Computed values

We ran r2SCAN+U on CrUO4 (Pbcn) (at 600 K) and found that its lattice contribution to the thermal conductivity is 5.1 W/m·K, its isotope-pure lattice thermal conductivity (LTC) is 5.1 W/m·K, its lattice thermal conductivity at a grain size of 100 nm is 3.8 W/m·K, its lattice thermal diffusivity is 1.6 mm²/s, its C_V/V is 3.15 MJ/(m³ K) and its heat-capacity-weighted anharmonic linewidth (% of frequency) is 2.2.
When orthorhombic ordered Ga0.5Al0.5N (Pmc21, No. 26) (at 600 K) is calculated with r²SCAN, the lattice contribution to the thermal conductivity is 53 W/m·K, the isotope-pure lattice thermal conductivity (LTC) is 54 W/m·K, the lattice thermal conductivity at a grain size of 100 nm is 22 W/m·K, the lattice thermal diffusivity is 16 mm²/s, the C_V/V is 3.36 MJ/(m³ K) and the heat-capacity-weighted anharmonic linewidth (% of frequency) is 0.75.
We ran r²SCAN on MnSiN2 (Pna21) (at 600 K) and found that its lattice contribution to the thermal conductivity is 17 W/m·K, its isotope-pure lattice thermal conductivity (LTC) is 17 W/m·K, its lattice thermal conductivity at a grain size of 100 nm is 7.4 W/m·K, its lattice thermal diffusivity is 5.0 mm²/s, its C_V/V is 3.38 MJ/(m³ K) and its heat-capacity-weighted anharmonic linewidth (% of frequency) is 1.4.
We ran r²SCAN on SrAl2C2 (P-3m1) (at 300 K) and found that its κ_L,a is 24 W/m·K, its LTC along the b-axis is 24 W/m·K and its lattice thermal conductivity along the c axis is 14 W/m·K.
We ran r2SCAN+rVV10 on monoclinic Na2Cd3Br8 (C2/m, No. 12) (at 300 K) and found that its lattice contribution to the thermal conductivity is 0.62 W/m·K, its isotope-pure lattice thermal conductivity (LTC) is 0.62 W/m·K, its lattice thermal conductivity at a grain size of 100 nm is 0.54 W/m·K, its lattice thermal diffusivity is 0.44 mm²/s, its C_V/V is 1.40 MJ/(m³ K) and its heat-capacity-weighted anharmonic linewidth (% of frequency) is 7.4.
We ran r2SCAN+U on Mg2TaVO6 (R3) (at 600 K) and found that its κ_L,a is 3.6 W/m·K, its LTC along the b-axis is 3.6 W/m·K and its lattice thermal conductivity along the c axis is 3.4 W/m·K.
We ran r²SCAN on tetragonal LiHgPS4 (I-4, No. 82) (at 300 K) and found that its lattice contribution to the thermal conductivity is 0.77 W/m·K, its isotope-pure lattice thermal conductivity (LTC) is 0.77 W/m·K, its lattice thermal conductivity at a grain size of 100 nm is 0.58 W/m·K, its lattice thermal diffusivity is 0.51 mm²/s, its C_V/V is 1.50 MJ/(m³ K) and its heat-capacity-weighted anharmonic linewidth (% of frequency) is 5.5.
When tetragonal Nd2O2Te (I4/mmm, No. 139) (at 300 K) is calculated with r²SCAN, the lattice contribution to the thermal conductivity is 7.1 W/m·K, the isotope-pure lattice thermal conductivity (LTC) is 7.2 W/m·K, the lattice thermal conductivity at a grain size of 100 nm is 5.4 W/m·K, the lattice thermal diffusivity is 4.2 mm²/s, the C_V/V is 1.69 MJ/(m³ K) and the heat-capacity-weighted anharmonic linewidth (% of frequency) is 1.3.